DFT results

Formula	Symmetry	System	Method	Remark	Result
KMnSe2	C2/c	-	DFT-PBEsol	-	mean distance from the Mn site to its 4 nearest neighbours 2.333 Å
Ba2FeTaO6 (barium iron tantalate)	#225	-	SevenNet-l3i5 (machine-learned potential)	-	volume 13.8 Å³ per atom
Hf2N2S	P63/mmc	-4.5% biaxial strain in the (0001) plane, other dimensions held	DFT-PBEsol	without LO-TO splitting	highest zone-center phonon 733 cm⁻¹
Ga6P5As	C222	-	GFN1-xTB (tight binding)	without LO-TO splitting	highest zone-center phonon 333 cm⁻¹
ordered AlAs0.5Sb0.5	#160	-	DFT-PBE	-	lowest optical phonon at the zone centre (negative if imaginary) 59.81 cm⁻¹
ordered Hf0.25Ti0.75	#44	-	DFT-PBE	-	density of states within about 0.2 eV of the Fermi level 1.050 states/eV per atom; mean Fermi velocity 2.641 10⁵ m/s
YNbO4 (yttrium niobate)	#14	uniaxial strain ε = -2.4% along [001]	DFT-PBE	doubtful: the differences between the cells may be largely numerical noise or rounding	hole mass (harmonic mean over directions) 5.234 m_e
GaIn2P2As	#156	-	DFT (r2SCAN)	-	shear modulus (Hill average) 36.70 GPa; Young's modulus (Hill average) 93.45 GPa; elastic constant C11 122.1 GPa; elastic constant C12 42.52 GPa; elastic constant C13 37.15 GPa